PBE+U predicts that SbFeNi2O6 [P2_1/c, monoclinic] has a largest spin moment on one atom of 4.300 μB.